Simulation summary

Q: What does G0W0@ωB97X-D3(BJ)//ωB97X-D3(BJ) give for gaseous TiCp(OMe)2 (name: (cyclopentadienyl)dimethoxotitanium) (remark: not checked against measurements)?
A: The binding energy of occupied level 1, counted from the highest, with levels of like energy grouped is 6.8 eV, the binding energy of occupied level 2, counted from the highest, with levels of like energy grouped is 8.9 eV, the binding energy of occupied level 3, counted from the highest, with levels of like energy grouped is 9.2 eV, the binding energy of occupied level 4, counted from the highest, with levels of like energy grouped is 9.9 eV, the binding energy of occupied level 5, counted from the highest, with levels of like energy grouped is 10.3 eV and the binding energy of occupied level 6, counted from the highest, with levels of like energy grouped is 10.8 eV.

Task: estimate the transition-state theory on r2SCAN+rVV10 result for the reaction Sn-O + NH3 → Sn-NH2 + H-O of one molecule with one Sn-O bond in ZnSnO3 in non-crystalline form (at one 2.03 Å bond picked as typical, with the attacked Sn bonded to 6 O, and the leaving O to 1 Zn and 2 Sn at angles of 106° and 128° to the bond) (remark: not checked against measurements; a learned potential made the glass; other bonds change too; the search is unsure in glasses with a metal; rough, as the saddle's unstable mode wasn't resolved; the energy may include a settling of the glass; a higher saddle may lie on the way; no tunnelling or back reaction).
Answer: reaction rate per bond at 400 °C in equilibrium with a gas reservoir at 1 bar (log10 of the value in s⁻¹) -15.4 and reaction rate per bond at 900 °C in equilibrium with a gas reservoir at 1 bar (log10 of the value in s⁻¹) -7.0

Q: What does r2SCAN meta-GGA give for an O atom (bonded to 1 In, 1 Ga and 2 Zn; 3.86 Å from the defect) at interstitial H (charge +1; as a hydroxyl; nearest metals Zn at 2.4 Å, In at 2.7 Å, In at 2.8 Å, Zn at 2.9 Å and Ga at 3.2 Å) in amorphous multicomponent oxide with In, Ga and Zn cations in a mole ratio of 1:4:1 (remark: not checked against measurements; a learned potential made the glass; without the cell's charged background, about 0.2 eV higher per unit of positive charge; with the core hole its sign may differ)?
A: The initial-state O 1s binding energy relative to the average for oxygen in the defect-free film is 0.02 eV and the initial-state ΔBE(O 1s) vs. the same atom without the defect is 0.18 eV.

Q: What does DFT (PBEsol) give for a cluster of 5 antimony atoms on hydroxylated monoclinic HfO2(-111) with terminal and bridging OH densities of 2.3 and 2.3 per nm² (lowest form found, unreacted with the surface) (remark: the same calculation in r2SCAN+rVV10 missed its lab check; a cluster reacted with the surface in this method)?
A: The energy gain per atom on clustering of isolated adatoms (positive if clustering is favourable) is 1.68 eV, the single-atom removal energy, referenced to an isolated adatom on the surface is 1.12 eV, the average binding energy per atom of the supported cluster, free-atom reference (positive = bound) is 2.58 eV and the splitting energy into 3-atom + 2-atom adsorbed clusters is 1.42 eV.

Task: estimate the binary-encounter-Bethe (BEB) theory on G0W0 levels//ωB97X-D3(BJ) result for gaseous B2Cl4 (name: diboron tetrachloride) (remark: not checked against measurements).
Answer: kiz (Maxwellian, Te = 2 eV) 2.4e-16 m³/s, kiz (Maxwellian, Te = 3 eV) 2.6e-15 m³/s, kiz (Maxwellian, Te = 5 eV) 2e-14 m³/s and kiz (Maxwellian, Te = 10 eV) 1.1e-13 m³/s

Q: What does HSE06 (partly with r2SCAN force constants) + T-matrix and Boltzmann transport give for interstitial P in zinc-blende AlAs in F-43m (charge -1, no free-carrier scattering, 1e20 defects/cm³) (remark: the same calculation in r2SCAN missed its lab check on dopants that give free carriers; the defect's scattering is probably a little low; from a small supercell, whose images affect the defect strongly)?
A: The phononic thermal conductivity kph at 200 K is 38.2 W/m·K, the phononic thermal conductivity kph at 400 K is 24.1 W/m·K and the phononic thermal conductivity kph at 600 K is 18.2 W/m·K.

Q: What does transition-state theory on PBEsol with r2SCAN+rVV10's prefactor give for a lone Mo adatom on stepped Os(0001) at the B step (triangular microfacet) (remark: the same calculation in r2SCAN+rVV10 missed its lab check on barriers)?
A: The rate constant k(25 °C) per path for hops along the step's lower edge is 0.029 s⁻¹, the rate constant k(100 °C) per path for hops along the step's lower edge is 18 s⁻¹, the rate constant k(250 °C) per path for hops along the step's lower edge is 27000 s⁻¹ and the rate constant k(400 °C) per path for hops along the step's lower edge is 1.6e+06 s⁻¹.

Task: estimate the HSE06-D3(BJ)//r2SCAN+rVV10 result for the ligand transfer F* + Zn(CH3)2 → CH3* + ZnF(CH3), which hands CH3 to a top Al atom (originally bonded to 2 O and 2 F) on surface-fluorinated α-Al2O3(0001), 10.2 F nm⁻² (1.37 nm² cell) (remark: not checked against measurements; the starting site has a lower form).
Answer: energy of the most stable bound configuration located relative to reactants at infinite separation -1.29 eV and ΔE (most strongly bound state found → separated products) 1.79 eV

Task: estimate the r2SCAN molecular dynamics result for one impact of a neutral 25 eV Ar atom on TMS-capped α-cristobalite SiO2(101) with 2.4 nm⁻² OSi(CH3)3 and 2.4 nm⁻² OH (incident along the normal, on a line that passes 1.79 Å from H 0.4 Å above the top and 1.19 Å from H 0.1 Å below the top, slab at 0 K, depths below the host's highest atom, negative above it) (remark: the total energy wasn't well conserved; one trajectory, not a mean).
Answer: potential energy change at 38.1 fs 2.51 eV, potential energy change at 44.5 fs 2.93 eV, potential energy change at 61.5 fs 13.89 eV, potential energy change at 83.7 fs 15.12 eV, potential energy change at 158.7 fs 13.85 eV and potential energy change at 259.2 fs 9.31 eV

Q: What does PBEsol on r2SCAN geometries give for vacancy-mediated migration of Be in NiSi (nickel monosilicide) in Pnma (on Si's site, paired with a vacancy of Si, axes b < a < c) (remark: the same calculation in r2SCAN missed its lab check)?
A: The diffusion activation energy at constant vacancy concentration is 1.19 eV.

Q: What does r2SCAN on HSE06 geometries give for the (Al(Si) + P(Si)) complex in hafnon (hafnium silicate) (charge +1, spin 1/2, about Cs symmetry, nucleus: Al with 4 O at 1.70 to 1.81 Å, part of the defect, 1.81 Å from the atom with the most spin) (remark: the isotropic part lacks core polarization)?
A: The isotropic ²⁷Al HFCC is -22.9 MHz and the ²⁷Al anisotropic hyperfine constant b (A∥ = a + 2b) is 1.09 MHz.

Task: estimate the RPBE-D3//r2SCAN+rVV10 result for acetylacetone (enol) adsorbed on GaN(0001), with three F for every four top Ga atoms (coverage 0.95 per nm², intact) (remark: not checked against measurements; the slab has an unscreened polarization field; a bond of the surface opens).
Answer: Ead (negative values indicate attraction to the surface) -2.35 eV